Computed values

Al2O3/Al0.25Ga0.75N(0001) stack, Ga atom (bonded to 3 N at 1.94 to 1.97 Å and 1 S at 2.27 Å; bonded to the added S; 1.5 Å into the Al0.25Ga0.75N from the interface at the N face (000-1) of Al0.25Ga0.75N) at an N dangling bond (backed by three Ga) with S in place of the N (charge 0; 0.5 Å into the Al0.25Ga0.75N from the interface at the N face (000-1) of Al0.25Ga0.75N) in a stack by DFT-HSE06 (remark: one small model of the interface; the glass has partly ordered) → intrinsic-atomic-orbital (IAO) charge of Ga (ground state) 0.73 e
glassy Zr2Al2O7, reaction Al-O + H2 → Al-H + H-O of one molecule with one Al-O bond, for cleavage of an individual 1.81 Å Al–O bond chosen for a low-lying transition state, target Al bearing 5 O, departing O shared by 1 Al and 2 Zr at 101° and 125° to that bond by rev-vdW-DF2 on r2SCAN+rVV10 geometries (remark: barely checked against measurements; a learned potential made the glass; other bonds change too; probably about 0.2 eV too low, to judge by coupled cluster on molecules; the search is unsure in glasses with a metal; the attacked bond doesn't fully break) → transition-state energy (relative to the free gas and the empty glass) 1.42 eV, activation barrier (from the molecule's lowest state beside the bond) 0.77 eV
α-Al2O3 (R-3c), Si on Al's site, net spin 1 μB at charge 0 and 0 μB at charge -1, in a metastable form at charge -1 by DFT-HSE06 (remark: one charge is never the lowest (negative U)) → mass-weighted displacement ΔQ between the charge states (0/-1) 1.63 amu^½ Å, largest displacement of an atom between the charge states (0/-1) 0.16 Å
plasma-free ALD of Ir metal on Ir(111) by successive pulses of Ir(CH2CHCH2)3, O3 and H2, doses: 10 Pa for 2 s then 100 Pa for 10 s then 100 Pa for 10 s, with 5 s purges by a mean-field microkinetic model on r2SCAN+rVV10//rev-vdW-DF2 (worse than guessing on published processes) (remark: this model missed its lab check; the precursor already loosens a ligand as it lands; the model has no sink for the precursor's carbon, so any that stays limits growth; self-limited growth) → net Ir growth per cycle (200 °C) 1.7 atoms/nm², net Ir growth per cycle (300 °C) 2.0 atoms/nm²
lone carbon adatom on monolayer MoSe2 by r2SCAN+rVV10 (remark: this method missed its lab check on barriers; the adatom is metastable, as it's lower once it enters or rearranges the surface; it may sink or react before it hops) → hopping diffusion barrier in the easiest direction 2.178 eV
cubic C (Fd-3m), Al-vacancy complex (VC–AlC), spin magnetic moments of 0 and 1 μB in charge states +1 and 0, respectively by DFT-r2SCAN → mass-weighted displacement ΔQ between the charge states (+1/0) 0.19 amu^½ Å, largest displacement of an atom between the charge states (+1/0) 0.02 Å
bare SnO2(110) in the rutile structure, ordered monolayer of the sulfonic acid C8H18O3S (R-SO3H → RSO3* + H*, R = octyl, H* on a surface anion) by optB88-vdW on rev-vdW-DF2 geometries (remark: this kind of calculation missed its lab check; sensitive to the slab's thickness; at one density or more, not every molecule is bonded to the surface) → packing density with the lowest energy per molecule (out of 2.33, 3.11 and 4.66) 2.33 molecules/nm²
RuSi (Pm-3m), In migration by the vacancy mechanism, on Si's site, paired with a vacancy of Si by RPBE on r2SCAN geometries (remark: not checked against measurements) → solute-vacancy binding energy (positive if they attract) 0.17 eV